Calculated properties

monoclinic Ti2SiMoC4 in No. 12 was studied in DFT (PBEsol), where its Debye characteristic temperature from elastic data equals 884.0 K.